Simulation summary

Compound  System  Theory  Remark  Result
reduced-density amorphous SiO$_{2}$  one NH3 molecule, static structure, most stable location in one simulation box, center-to-nearest-atom distance in undisturbed glass: 2.4 Å, shortest contact: N···Si 2.03 Å  r2SCAN+rVV10  the glass is a bond-switching model  molecular Bader charge 0.07 e; internuclear distance of the longest bond in the molecule 1.023 Å; largest single-atom displacement of the glass network 0.31 Å; E$_{strain}$ (glass) 1.04 eV
OSG (SiCOH) with two methyl groups per three Si atoms (modeled as Si$_{27}$C$_{18}$O$_{45}$H$_{54}$)  one triplet O2 molecule, transition state at a single cell's bottleneck: centre to nearest atom of the empty glass 1.81 Å, shortest guest–glass separation O···H 2.43 Å  r2SCAN+rVV10  the glass is a bond-switching model; the search can miss sites where the gas takes an electron or reacts; what the saddle joins is unconfirmed; the top is approximate, as no saddle converged  molecular Bader charge -0.03 e; on-molecule spin as a fraction of the free-molecule spin (S/S$_{free}$) 0.99; molecular bond length 1.224 Å; largest single-atom displacement of the glass network 1.10 Å; E$_{strain}$ (glass) 0.16 eV
phosphosilicate glass with one P to eight Si (modelled as Si32P4O74)  one triplet O2 molecule, at one cell's lowest site, centred 2.97 Å from the nearest atom of the undisturbed glass, closest contact O to O 2.89 Å, at rest  r2SCAN+rVV10  the glass is a bond-switching model; the search can miss sites where the gas takes an electron or reacts  molecular Bader charge -0.01 e; on-molecule spin as a fraction of the free-molecule spin (S/S$_{free}$) 0.99; molecular bond length 1.225 Å; largest single-atom displacement of the glass network 0.24 Å; E$_{strain}$ (glass) 0.00 eV
organosilicate glass (SiCOH) with CH3/Si = 1 (Si$_{22}$C$_{22}$O$_{33}$H$_{66}$ model)  one H2O molecule, static structure, most stable location in one simulation box, center-to-nearest-atom distance in undisturbed glass: 1.33 Å, shortest contact: H···O 1.87 Å  r2SCAN+rVV10  the glass is a bond-switching model  molecular Bader charge -0.02 e; internuclear distance of the longest bond in the molecule 0.974 Å; largest single-atom displacement of the glass network 3.13 Å; E$_{strain}$ (glass) 0.04 eV
Si$_{28}$B$_{24}$N$_{54}$C$_{8}$H$_{10}$ model of amorphous SiBCN with 8 at.% hydrogen  one triplet O2 molecule, at one cell's bottleneck, in a ring of 2 Si, 5 B, 2 C and 5 N atoms, centred 1.31 Å from the nearest atom of the undisturbed glass, closest contact O to H 1.96 Å, at the transition state  r2SCAN+rVV10  the glass is a bond-switching model; the search can miss sites where the gas takes an electron or reacts; for the intact gas, which may also react with the glass  molecular Bader charge -0.20 e; on-molecule spin as a fraction of the free-molecule spin (S/S$_{free}$) 0.91; molecular bond length 1.244 Å; largest single-atom displacement of the glass network 0.71 Å; E$_{strain}$ (glass) 0.46 eV
amorphous HfO2  one H2O molecule, at one cell's lowest site, centred 2.1 Å from the nearest atom of the undisturbed glass, closest contact H to O 1.33 Å, at rest  r2SCAN+rVV10  a learned potential made the glass; for the intact gas, which may also react with the glass  molecular Bader charge -0.03 e; internuclear distance of the longest bond in the molecule 1.057 Å; largest single-atom displacement of the glass network 0.44 Å; E$_{strain}$ (glass) 0.81 eV
Si$_{30}$C$_{10}$O$_{55}$H$_{30}$ supercell representing OSG (SiCOH) with 1 terminal methyl per 3 Si  one CO molecule, at one cell's bottleneck, in a ring of 12 Si and 12 O atoms, centred 1.68 Å from the nearest atom of the undisturbed glass, closest contact O to H 2.33 Å, at the transition state  r2SCAN+rVV10  the glass is a bond-switching model  molecular Bader charge -0.02 e; molecular bond length 1.139 Å; largest single-atom displacement of the glass network 1.15 Å; E$_{strain}$ (glass) 0.25 eV
H$_{12}$Si$_{108}$ model of a-Si:H with 10% H  one H2O molecule, TS at the bottleneck of a single cell, center 0.65 Å from the nearest atom of the guest-free glass, closest contact d(H···H) = 1.57 Å  r2SCAN+rVV10  a learned potential made the glass; for the intact gas, which may also react with the glass; what the saddle joins is unconfirmed  molecular Bader charge -0.17 e; internuclear distance of the longest bond in the molecule 0.995 Å; largest single-atom displacement of the glass network 1.64 Å; E$_{strain}$ (glass) 1.34 eV
Si$_{40}$O$_{40}$N$_{18}$C$_{10}$H$_{14}$ model of amorphous SiOCN with 11 at.% hydrogen  one CO molecule, at one cell's bottleneck, in a ring of 9 Si, 2 C, 4 N and 3 O atoms, centred 1.94 Å from the nearest atom of the undisturbed glass, closest contact C to H 2.32 Å, at the transition state  r2SCAN+rVV10  the glass is a bond-switching model; for the intact gas, which may also react with the glass  molecular Bader charge -0.07 e; molecular bond length 1.143 Å; largest single-atom displacement of the glass network 1.38 Å; E$_{strain}$ (glass) 0.47 eV
amorphous Si$_{42}$C$_{10}$O$_{64}$ cell representing H-free SiOC with 9 at.% C  one CH4 molecule, static structure, most stable location in one simulation box, center-to-nearest-atom distance in undisturbed glass: 3.35 Å, shortest contact: H···O 3.01 Å  r2SCAN+rVV10  the glass is a bond-switching model  molecular Bader charge 0.01 e; internuclear distance of the longest bond in the molecule 1.093 Å; largest single-atom displacement of the glass network 0.01 Å; E$_{strain}$ (glass) 0.00 eV
vitreous Si$_{4}$O$_{5}$N$_{2}$  one HF molecule, static structure, most stable location in one simulation box, center-to-nearest-atom distance in undisturbed glass: 2.6 Å, shortest contact: H···N 1.62 Å  r2SCAN+rVV10  a learned potential made the glass; for the intact gas, which may also react with the glass  molecular Bader charge -0.09 e; molecular bond length 0.990 Å; largest single-atom displacement of the glass network 0.14 Å; E$_{strain}$ (glass) 0.13 eV
BPSG with an atomic ratio B:P:Si = 3:2:14 (modeled as Si$_{28}$B$_{6}$P$_{4}$O$_{75}$)  one H2O molecule, transition state of the bottleneck hop in one glass model, through a ring of 8 Si, 2 B, 1 P and 11 O, centred 2.04 Å from the closest atom of the undistorted host, tightest contact 1.58 Å from guest H to host O  r2SCAN+rVV10  the glass is a bond-switching model; a lower path may be missing  molecular Bader charge -0.01 e; internuclear distance of the longest bond in the molecule 0.987 Å; largest single-atom displacement of the glass network 0.47 Å; E$_{strain}$ (glass) 0.88 eV
amorphous SiO$_{2}$ containing one OH for every six silicon atoms (simulated as Si$_{36}$O$_{75}$H$_{6}$)  one triplet O2 molecule, static structure, most stable location in one simulation box, center-to-nearest-atom distance in undisturbed glass: 3.07 Å, shortest contact: O···H 2.84 Å  r2SCAN+rVV10  the glass is a bond-switching model; the search can miss sites where the gas takes an electron or reacts  molecular Bader charge -0.01 e; on-molecule spin as a fraction of the free-molecule spin (S/S$_{free}$) 0.99; molecular bond length 1.225 Å; largest single-atom displacement of the glass network 0.04 Å; E$_{strain}$ (glass) 0.00 eV
a-SiC:H with 42 at.% H (modeled as Si$_{40}$C$_{44}$H$_{60}$)  one H2 molecule, at one cell's bottleneck, in a ring of 12 Si and 12 C atoms, centred 1.54 Å from the nearest atom of the undisturbed glass, closest contact H to H 1.50 Å, at the transition state  r2SCAN+rVV10  the glass is a bond-switching model  molecular Bader charge -0.04 e; molecular bond length 0.743 Å; largest single-atom displacement of the glass network 0.38 Å; E$_{strain}$ (glass) 0.24 eV
vitreous Ta$_{3}$N$_{5}$  one H2O molecule, static structure, most stable location in one simulation box, center-to-nearest-atom distance in undisturbed glass: 2.43 Å, shortest contact: H···N 1.54 Å  r2SCAN+rVV10  a learned potential made the glass; for the intact gas, which may also react with the glass  molecular Bader charge -0.03 e; internuclear distance of the longest bond in the molecule 1.029 Å; largest single-atom displacement of the glass network 0.18 Å; E$_{strain}$ (glass) 0.39 eV
a-SiO_x with x = 1.75 (simulation cell: Si$_{40}$O$_{70}$)  one H2 molecule, at the saddle point of the hop through one cell's limiting aperture, a ring window of 8 Si and 7 O atoms, centered 2.19 Å from the closest atom of the undeformed glass, nearest contact H–O 2.22 Å  r2SCAN+rVV10  the glass is a bond-switching model  molecular Bader charge 0.00 e; molecular bond length 0.737 Å; largest single-atom displacement of the glass network 0.23 Å; E$_{strain}$ (glass) 0.12 eV
a-SiO_x with x = 1.5 (simulation cell: Si$_{44}$O$_{66}$)  one H2O molecule, at the saddle point of the hop through one cell's limiting aperture, a ring window of 10 Si and 9 O atoms, centered 2.52 Å from the closest atom of the undeformed glass, nearest contact H–O 1.76 Å  r2SCAN+rVV10  the glass is a bond-switching model  molecular Bader charge -0.03 e; internuclear distance of the longest bond in the molecule 0.969 Å; largest single-atom displacement of the glass network 0.24 Å; E$_{strain}$ (glass) 0.13 eV
vitreous Y$_{2}$O$_{3}$  one H2O molecule, static structure, most stable location in one simulation box, center-to-nearest-atom distance in undisturbed glass: 2.21 Å, shortest contact: H···O 1.43 Å  r2SCAN+rVV10  a learned potential made the glass; for the intact gas, which may also react with the glass  molecular Bader charge -0.11 e; internuclear distance of the longest bond in the molecule 1.065 Å; largest single-atom displacement of the glass network 0.34 Å; E$_{strain}$ (glass) 0.65 eV
carbon-bridged OSG (SiCOH) with bridging CH$_{2}$:O = 1:3 (model Si$_{32}$C$_{16}$O$_{48}$H$_{32}$)  one HF molecule, static structure, most stable location in one simulation box, center-to-nearest-atom distance in undisturbed glass: 2.44 Å, shortest contact: H···O 1.61 Å  r2SCAN+rVV10  the glass is a bond-switching model  molecular Bader charge -0.05 e; molecular bond length 0.964 Å; largest single-atom displacement of the glass network 0.11 Å; E$_{strain}$ (glass) 0.06 eV
amorphous MgSiO3  one H2 molecule, at one cell's lowest site, centred 2.43 Å from the nearest atom of the undisturbed glass, closest contact H to O 2.19 Å, at rest  r2SCAN+rVV10  a learned potential made the glass  molecular Bader charge -0.02 e; molecular bond length 0.755 Å; largest single-atom displacement of the glass network 0.09 Å; E$_{strain}$ (glass) 0.03 eV
amorphous silicon oxyfluoride (SiOF) whose F atomic fraction is 7% (represented by Si$_{36}$F$_{8}$O$_{68}$)  one HCl molecule, transition state at a single cell's bottleneck: centre to nearest atom of the empty glass 2.53 Å, shortest guest–glass separation H···F 1.75 Å  r2SCAN+rVV10  the glass is a bond-switching model  molecular Bader charge 0.02 e; molecular bond length 1.284 Å; largest single-atom displacement of the glass network 0.72 Å; E$_{strain}$ (glass) 0.29 eV
vitreous ZrO$_{2}$  one H2O molecule, static structure, most stable location in one simulation box, center-to-nearest-atom distance in undisturbed glass: 2.12 Å, shortest contact: H···O 1.31 Å  r2SCAN+rVV10  a learned potential made the glass; bonds of the glass change; for the intact gas, which may also react with the glass  molecular Bader charge -0.06 e; internuclear distance of the longest bond in the molecule 1.102 Å; largest single-atom displacement of the glass network 0.53 Å; E$_{strain}$ (glass) 0.76 eV
vitreous Al$_{3}$O$_{3}$N  one H2O molecule, static structure, most stable location in one simulation box, center-to-nearest-atom distance in undisturbed glass: 2.11 Å, shortest contact: H···O 1.58 Å  r2SCAN+rVV10  a learned potential made the glass; for the intact gas, which may also react with the glass  molecular Bader charge -0.09 e; internuclear distance of the longest bond in the molecule 1.010 Å; largest single-atom displacement of the glass network 0.31 Å; E$_{strain}$ (glass) 0.88 eV
hydrogenated amorphous carbon with 36 atomic percent hydrogen (simulated as C$_{96}$H$_{54}$)  one H2 molecule, most favorable site in one cell, center to nearest glass atom 2.39 Å before insertion, shortest contact after insertion 2.29 Å for H–H, no thermal motion  r2SCAN+rVV10  the glass is a bond-switching model  molecular Bader charge 0.00 e; molecular bond length 0.745 Å; largest single-atom displacement of the glass network 0.06 Å; E$_{strain}$ (glass) 0.01 eV